Simulation summary

* (101) face of alpha-cristobalite SiO$_2$ carrying 4.9 hydroxyls per square nanometre as single silanols, Cu atom (in C5H12CuNO; bonded to O and N, and to 2 O of the surface) of the adsorbed product of the step O-H* + Cu(dmap)2 → O-Cu(dmap)* + Hdmap (dmap = 1-dimethylamino-2-propoxo), adsorbate coverage of 0.61 per nm²: PBEsol ΔSCF on r²SCAN+rVV10 geometries (remark: its lab check passed, but had no case like this; its calibration, in a metal, may not carry over; the product may have lower forms; about the mean of a spin-split line; less sure for a transition metal in a compound) Cu 2p3/2 binding energy (referenced to the vacuum level of the adsorbate-free surface, calibrated to one measured line) 939.50 eV
* a free-standing (110) film of 8 cation layers cut from polar orthorhombic (Pca21) HfO2, polar axis c, with 1 × (O added as a peroxide) on each face per 36 Å² cell: r²SCAN+rVV10 (remark: not checked against measurements) cation layer 1 effective coordination number (layers numbered from the surface, mean of top and bottom) 5.9, cation layer 2 effective coordination number (layers numbered from the surface, mean of top and bottom) 6.5, cation layer 3 effective coordination number (layers numbered from the surface, mean of top and bottom) 6.8, cation layer 4 effective coordination number (layers numbered from the surface, mean of top and bottom) 6.8